## LaTiP2 (space group R-3m)
PBEsol+DMFT results
largest lasting moment of a d shell in the paramagnet: 0.175 μB
largest instantaneous moment of a d shell: 1.552 μB
mass enhancement of the quasiparticles: 1.155

## NbPtSi2 (space group P4/nmm)
PBEsol+DMFT results
largest lasting moment of a d shell in the paramagnet: 0.102 μB
largest instantaneous moment of a d shell: 1.724 μB
mass enhancement of the quasiparticles: 1.069

## NiFe3 (space group Pmmm)
PBEsol+DMFT results
largest lasting moment of a d shell in the paramagnet: 1.894 μB
largest instantaneous moment of a d shell: 2.440 μB
mass enhancement of the quasiparticles: 4.258

## LaFeSb2 (space group P4/nmm)
PBEsol+DMFT results
remark: not the ground state
largest lasting moment of a d shell in the paramagnet: 1.258 μB
largest instantaneous moment of a d shell: 2.079 μB
mass enhancement of the quasiparticles: 1.946

## V2O3 (space group Immm)
PBEsol+DMFT results
largest lasting moment of a d shell in the paramagnet: 0.652 μB
largest instantaneous moment of a d shell: 1.713 μB
mass enhancement of the quasiparticles: 2.001

## 3R-MoTe2 (space group R3m), at 3 GPa
PBEsol+DMFT results
largest lasting moment of a d shell in the paramagnet: 0.000 μB
largest instantaneous moment of a d shell: 1.779 μB

## TaNbGe (space group Fmmm), on the lattice of TaNbSi
PBEsol+DMFT results
largest lasting moment of a d shell in the paramagnet: 0.066 μB
largest instantaneous moment of a d shell: 1.726 μB
mass enhancement of the quasiparticles: 1.057

## TaNbN2 (space group P-62m)
PBEsol+DMFT results
largest lasting moment of a d shell in the paramagnet: 0.000 μB
largest instantaneous moment of a d shell: 1.566 μB
mass enhancement of the quasiparticles: 1.037